DFT results

According to DFT-r2SCAN, an O atom (bonded to 4 Zn; 2.53 Å from the defect) at interstitial H (charge -1; as H on metal; nearest metals Ga at 1.6 Å, Zn at 2.0 Å, Zn at 2.1 Å, Zn at 3.2 Å and Zn at 3.3 Å) in a-InGaZnO (In:Ga:Zn = 1:3:6) (remark: such values missed their lab check; a learned potential made the glass; usually not the lowest form at this charge) has a ¹⁷O quadrupole coupling constant (C_Q) of 1.55 MHz and an asymmetry parameter of the nuclear quadrupole interaction of 0.04.

At the r2SCAN on r2SCAN+rVV10 geometries level, 2H-stacked WS2 (P63/mmc) in which tantalum substitutes for 3.12% of the tungsten atoms (impurity density 5.7×10²⁰ cm⁻³) (bulk layered structure, periodically repeated neutral impurities, r2SCAN+rVV10 lattice of the pure host, spin-orbit coupling not included) (remark: not checked against measurements) shows a number of free holes contributed by each dopant atom of 1.

At the RPBE at r2SCAN's lattice level, an oxygen self-interstitial (O_i) in quartz (O2Si) (P3_221) (C1 geometry, q = -1) shows a minimum O-Si bond distance at the defect site of 1.719 Å.

According to PBE0-D3(BJ)/SMD//B3LYP-D4 with 12 explicit outer waters, the acid dissociation C2H8NO⁺ ⇌ C2H7NO + H⁺ in water (ligand, in any protonation state: ethanolamine) (remark: the method's mean absolute error on like measurements is 1.6 log units) has an acidity constant pK_a at 25 °C of 8.2.

According to ωB97M-V/SMD//B3LYP-D4, the third intermediate in the aqueous cleavage of the Si-O bond of Si(OH)F2-OSiH3 (a cluster model of SiO2) by F⁻ (6 further explicit waters, etchant at 1 mol/L, associative path; at this point: adduct) has a Si–O(leaving group) Wiberg bond index of 0.48, an IAO net charge q(Si) of the central atom of 1.91 e and a leaving-oxygen IAO charge of -0.98 e.

According to optB88-vdW//r2SCAN+rVV10, the reaction HfCl4 → HfCl3* + Cl* at a full inhibitor layer of acetylacetone (enol) (bound by Hacac → C5H7O2* + H*; 2.6 per nm²), less one molecule per cell, on bare C54-TiSi2(001) (1.57 nm² cell) (remark: not checked against measurements; the slab has a lower form) has a final-state energy with products adsorbed, relative to reactants at infinite separation of -2.69 eV.

At the transition-state theory on r2SCAN+rVV10 level, the reaction [C4H9S]* + MoCl5 → Cl* + [C4H9S]MoCl4 at a full inhibitor layer of butanethiol (bound by BuSH + OH* → C4H9S* + H2O; 5.7 per nm²), less one molecule per cell, on native cobalt oxide, modelled as wurtzite CoO(0001) with 5.7 bridging OH/nm² (cell footprint 1.40 nm², gas pressure set to 10 Pa) (remark: not checked against measurements; from a constrained structure, not a true saddle; its electronic state is in doubt; the adsorbed precursor is ionized, so this holds only at about one per cell; the top may be a constrained point on the way into the layer; with estimated vibrations) shows an Arrhenius activation energy of the surface reaction starting from the adsorbed state at 400 °C of 1.03 eV, a base-10 logarithm of the Arrhenius A factor for reaction from the adsorbed precursor state in s⁻¹ at 400 °C of 12.2 and a lg(k/s⁻¹) for the reaction starting from the adsorbed state, 400 °C of 4.5.

According to rev-vdW-DF2, Sn-site vacancy in a freestanding monolayer of the 1T polytype of SnSe2 (remark: the same atoms are lower as another defect; such values missed their lab check) has a transition level ε(0/1-) measured from the VBM of 1.22 eV, a transition level ε(0/1-) measured down from the CBM of -0.51 eV and a vacuum-referenced (0/-1) charge transition level of -4.96 eV.

At the HSE06-D3//r2SCAN+rVV10 level, atomic Cl adsorbed on bare diamond(100), with symmetric dimers (2×1) (adsorbate surface density 0.99 × 10¹⁸ m⁻²) (remark: the same calculation in r2SCAN+rVV10 missed its lab check) shows an adsorption energy (negative if bound) of -3.24 eV and an energy of adsorption from half an isolated Cl2 molecule of -1.92 eV.

At the ωB97M-V/SMD//B3LYP-D4 level, the aqueous oxidation of the Si-Si bond of SiH2(OH)-SiH2CH3 (a cluster model of carbon-doped silicon) by H2O2 (3 further explicit waters, etchant at 1 mol/L, an alternative to the lowest path found, one-step oxidation) (remark: this method missed its lab check) shows a Gibbs free energy of activation ΔG‡ at 25 °C for the greatest climb from the reactants or any previously reached minimum of 128.4 kJ/mol.

At the scalar-relativistic r2SCAN level, a pair of neutral O and Ta atoms in vacuum (lowest electronic state identified) shows a gap from the lowest to the next electron configuration found with the atoms 1.1 Å apart of 0.03 eV, a gap from the lowest to the next electron configuration found with the atoms 1.2 Å apart of 0.13 eV, a gap from the lowest to the next electron configuration found with the atoms 1.3 Å apart of 0.09 eV, a gap from the lowest to the next electron configuration found with the atoms 1.4 Å apart of 0.09 eV and a gap from the lowest to the next electron configuration found with the atoms 1.5 Å apart of 0.10 eV.

According to a mean-field microkinetic model on r2SCAN+rVV10//rev-vdW-DF2 (worse than guessing on published processes), Ni(CH2CHCH2)2/Al(CH3)3 thermal ALD of NiAl (Ni(CH2CHCH2)2 dosed first) on Al/Ni-terminated NiAl(110) (doses: 10 Pa for 2 s then 100 Pa for 10 s, with 5 s purges) (remark: this model missed its lab check; growth from the precursor alone may be false; the model has no sink for the precursor's carbon, so any that stays limits growth; no growth of NiAl, with solid C favoured; that may be false, as this functional puts deposition too far uphill) has a net GPC (Al, 100 °C) of 0.00 atoms/nm², a net GPC (Ni, 100 °C) of 0.00 atoms/nm², a net GPC (Al, 200 °C) of 0.00 atoms/nm² and a net GPC (Ni, 200 °C) of 0.00 atoms/nm².

According to DFT-r2SCAN, an O atom (bonded to 2 In, 1 Ga and 1 Zn; 2.99 Å from the defect) at an O vacancy holding two H (charge +2; as one H on metal and a hydroxyl; the missing O was bonded to 1 In, 1 Ga and 1 Zn; nearest metals Ga at 1.8 Å, In at 2.4 Å, Zn at 2.5 Å, Zn at 3.0 Å and Ga at 3.6 Å) in amorphous form of InGaZnO4 (remark: such values missed their lab check; a learned potential made the glass) has a ¹⁷O quadrupole coupling constant (C_Q) of -2.06 MHz and an asymmetry parameter of the nuclear quadrupole interaction of 0.15.

At the r2SCAN-D4//PBE0-D3(BJ) level, the gas-phase reaction Y(OEt)3 → Y(OH)(OEt)2 + C2H4 (remark: not checked against measurements) shows an enthalpy of reaction at 298 K of 64.9 kJ/mol.

At the r2SCAN+rVV10 level, the reaction O(surface) + 2 HF(g) → 2 F(surface) + H2O(g) on anatase TiO2(101), initially without adsorbates, modified by swapping 7.8 O per square nanometre for 2 F apiece (surface area of 1.16 nm² per cell) (remark: not checked against measurements; a rebuilt layer, which a real surface needn't reach) shows an avg. reaction energy, zero to current coverage of -1.30 eV and an interval-averaged reaction energy (coverage from 5.2/nm² to the current coverage) of -0.84 eV.

According to CCSD(T)//ωB97X-D3(BJ), the WSF2 + F⁺ + 2e⁻ channel in the electron ionization of gas-phase WSF3 (remark: not checked against measurements; some of this molecule's thresholds have a large triples correction) has a thermochemical threshold E_th(0 K) of 22.09 eV.

According to DFT (LDA), Ce-doped polar orthorhombic Hf0.5Zr0.5O2 (Pca2₁) with Ce on 6.25% of cation sites (ε_xx = ε_yy = -2% referred to the polar phase's (001) plane, this phase's own lowest-energy orientation, one SQS realization, Hf15Zr15Ce2O64) (remark: not checked against measurements) has a shortest pseudocubic lattice parameter of 4.924 Å, an intermediate edge length of the pseudocubic cell of 5.111 Å and a maximum pseudocubic lattice parameter of 5.237 Å.

According to scalar-relativistic LDA, a pair of neutral Mg and Br atoms in vacuum (lowest state found, E(AB) − E(A) − E(B)) (remark: not checked against measurements) has an interatomic potential energy U(r) at r = 0.5 Å of 861.7 eV, an interatomic potential energy U(r) at r = 0.7 Å of 292.5 eV, an interatomic potential energy U(r) at r = 0.8 Å of 176.4 eV, an interatomic potential energy U(r) at r = 0.9 Å of 111.8 eV, an interatomic potential energy U(r) at r = 1 Å of 74.07 eV and an interatomic potential energy U(r) at r = 1.1 Å of 50.46 eV.

At the PBE0-D3(BJ) level, the gas-phase reaction AuMe(NMe3) → AuMe + NMe3 (remark: this method missed its lab check) shows a bond strength as the dissociation enthalpy at T = 298 K of 128.2 kJ/mol and a ΔS_rxn at 298 K and 1 bar of 150 J/(mol K).

According to RPBE//r2SCAN+rVV10, the reaction In* + 3 HCl(g) + 2 pyridine(g) → In vacancy holding 3 H + InCl3(py)2(g) (py = pyridine) at a top In atom (originally bonded to 5 O) on clean In2O3(111) surface of the bixbyite phase (surface area of 1.78 nm² per cell) (remark: not checked against measurements) has a total reaction energy per atom removed of -2.88 eV.

According to r2SCAN with HSE06 band edges, Sr on Sn's site in Zn2SnO4 (P4122) (remark: a further charge may be stable) has a most positive thermodynamically stable charge state of 0.00 e and a lowest stable charge state of -2 e.

According to ωB97M-V//ωB97X-D3(BJ), gaseous Ir(EtCp)2⁻ (anion of: bis(ethylcyclopentadienyl)iridium) has a lowest-energy spin multiplicity of 1.

At the DFT-r2SCAN level, wurtzite-structure AlN with 16.7% of its cation sites occupied by B ((0001) layer biaxially strained by -3%, one Al40B8N48 quasirandom cell, no configurational averaging) (remark: not checked against measurements; linear only in small strains) shows a stiffened longitudinal acoustic velocity along c of 11.18 km/s.

At the r2SCAN+rVV10 level, pseudomorphic ruthenium on niobium (100) (θ = 1 ML) shows a WF of 4.07 eV, a d_min(first layer–Nb_sub) of 2.61 Å, a Bader charge per atom in the first layer of -0.94 e, an absolute Hirshfeld spin moment per atom of the top layer of 0.00 μB and a d-band center of the top layer relative to the Fermi level of -1.11 eV.